Ni2PdCoSi4 (space group Pm, No. 6), (001) plane strained biaxially by +3%; rev-vdW-DF2; mean density of states in a window of roughly ±0.2 eV centred on EF: 0.287 states/eV per atom
Mn4CuC2As (space group P-6m2); r2SCAN+rVV10; mean density of states in a window of roughly ±0.2 eV centred on EF: 0.389 states/eV per atom; spin polarisation in the vicinity of the Fermi level: -20.20 %; largest local spin magnetic moment μ_spin: 2.640 μ_B
Cu3AsS4 (space group P-43m), +1% biaxial strain in the (111) plane; DFT-HSE06; mean density of states in a window of roughly ±0.2 eV centred on EF: 0.106 states/eV per atom
AuTa (space group P4/mmm, No. 123); OFR2; mean density of states in a window of roughly ±0.2 eV centred on EF: 0.635 states/eV per atom; ⟨vF⟩: 6.435 10⁵ m/s
NbTiN2 (space group P4/mmm, No. 123), (001) plane strained biaxially by +0.8%; DFT (LDA); mean density of states in a window of roughly ±0.2 eV centred on EF: 0.478 states/eV per atom; ⟨vF⟩: 7.718 10⁵ m/s; average in-plane stress (tensile positive): 5.945 GPa
BiSnGa (space group I4mm, No. 107), (100) plane strained biaxially by -0.5%; optB88-vdW; mean density of states in a window of roughly ±0.2 eV centred on EF: 0.516 states/eV per atom; ⟨vF⟩: 10.75 10⁵ m/s
Ir3PtAg (space group R3m), at 2.5 GPa; DFT-PBEsol; mean density of states in a window of roughly ±0.2 eV centred on EF: 1.132 states/eV per atom
Cu6ZrY2 (space group P6/mmm, No. 191); DFT-r2SCAN; mean density of states in a window of roughly ±0.2 eV centred on EF: 0.660 states/eV per atom
MoPtTe4 (space group C2/m, No. 12); r2SCAN+rVV10; mean density of states in a window of roughly ±0.2 eV centred on EF: 0.448 states/eV per atom
Rh4MnHf5 (space group P4/mmm, No. 123); DFT-r2SCAN (remark: doubtful); mean density of states in a window of roughly ±0.2 eV centred on EF: 0.727 states/eV per atom
CuAu3Sc4 (space group P4/mmm, No. 123), +1.5% (001) biaxial strain, out-of-plane dimension fixed; DFT-r2SCAN; mean density of states in a window of roughly ±0.2 eV centred on EF: 0.653 states/eV per atom; average in-plane stress (tensile positive): 3.473 GPa
Al2Cu5 (space group I4/mmm, No. 139), pressure: 2.5 GPa; DFT-r2SCAN; mean density of states in a window of roughly ±0.2 eV centred on EF: 0.242 states/eV per atom
SnCu2Te3 (space group Imm2, No. 44); r2SCAN+SOC; mean density of states in a window of roughly ±0.2 eV centred on EF: 0.093 states/eV per atom
Sn4CoRuCa2 (space group Amm2, No. 38), (001) plane strained biaxially by +1.5%; DFT (LDA) (remark: doubtful); mean density of states in a window of roughly ±0.2 eV centred on EF: 0.541 states/eV per atom
AuSi4Sb2 (space group C2/m, No. 12); DFT-PBEsol; mean density of states in a window of roughly ±0.2 eV centred on EF: 0.353 states/eV per atom
WMoZrN3 (space group Imm2, No. 44), in the unit cell of ZrMoCrN3; DFT-HSE06; mean density of states in a window of roughly ±0.2 eV centred on EF: 0.352 states/eV per atom
Sc4Ag2InAl (space group R-3m); HSE12s; mean density of states in a window of roughly ±0.2 eV centred on EF: 0.450 states/eV per atom
WV2Ti (space group Immm, No. 71), -3% (100) biaxial strain, out-of-plane dimension fixed; DFT-r2SCAN; mean density of states in a window of roughly ±0.2 eV centred on EF: 1.253 states/eV per atom; ⟨vF⟩: 3.355 10⁵ m/s; E_strain: 37.76 meV/atom; average in-plane stress (tensile positive): -14.56 GPa
TiHfSSe3 (space group Pm, No. 6), strained +3% in shear between [010] and [100]; vdW-DF-C09; mean density of states in a window of roughly ±0.2 eV centred on EF: 0.126 states/eV per atom
Sn2NiCuAg4 (space group Pm, No. 6); DFT (LDA); mean density of states in a window of roughly ±0.2 eV centred on EF: 0.360 states/eV per atom
ZnSbAs (space group P3m1); DFT-HSE06; mean density of states in a window of roughly ±0.2 eV centred on EF: 0.318 states/eV per atom; ⟨vF⟩: 9.603 10⁵ m/s
Sb2AlP2As (space group I4/mmm); DFT-HSE06 (remark: doubtful); mean density of states in a window of roughly ±0.2 eV centred on EF: 0.200 states/eV per atom
Sc2Ti2CdSb (space group I4mm); r2SCAN+rVV10; mean density of states in a window of roughly ±0.2 eV centred on EF: 0.830 states/eV per atom; spin polarisation in the vicinity of the Fermi level: 24.74 %; largest local spin magnetic moment μ_spin: 1.137 μ_B
In2Au5Cu (space group Pmm2, No. 25), (010) plane strained biaxially by +2%; TM (remark: doubtful: the k-mesh, or the interpolation on it, may be too coarse); mean density of states in a window of roughly ±0.2 eV centred on EF: 0.308 states/eV per atom
InTi2N MAX phase, -2.4% [1-100] uniaxial strain; v2-sregTM; mean density of states in a window of roughly ±0.2 eV centred on EF: 0.498 states/eV per atom
Y2NiPdSi (space group Imm2); DFT-PBEsol; mean density of states in a window of roughly ±0.2 eV centred on EF: 0.730 states/eV per atom
AuAlB4 (space group P6/mmm, No. 191); LDA (VWN); mean density of states in a window of roughly ±0.2 eV centred on EF: 0.160 states/eV per atom
D022 vanadium trialuminide, (110) plane strained biaxially by -1%; MVS; mean density of states in a window of roughly ±0.2 eV centred on EF: 0.226 states/eV per atom; ⟨vF⟩: 2.240 10⁵ m/s
Ga2CuRh4Mn (space group P4/mmm, No. 123); DFT-PBEsol; mean density of states in a window of roughly ±0.2 eV centred on EF: 0.778 states/eV per atom; spin polarisation in the vicinity of the Fermi level: 52.57 %; largest local spin magnetic moment μ_spin: 3.297 μ_B; magneto-crystalline anisotropy energy per atom (positive values indicate an easy axis): -0.096 meV/atom; Ku: -1.169 MJ/m³; M_orb for the most magnetic atomic species: 0.041 μ_B
SnSi3C2Ge2 (space group Cm, No. 8); DFT-PBEsol; mean density of states in a window of roughly ±0.2 eV centred on EF: 0.244 states/eV per atom
Ag3PdLa4 (space group Pmm2, No. 25), (001) plane strained biaxially by +1.5%; HISS+SOC; mean density of states in a window of roughly ±0.2 eV centred on EF: 0.712 states/eV per atom; E_strain: 2.024 meV/atom; average in-plane stress (tensile positive): 0.737 GPa
CuRuTi (space group Cmcm, No. 63); DFT-PBEsol; mean density of states in a window of roughly ±0.2 eV centred on EF: 0.584 states/eV per atom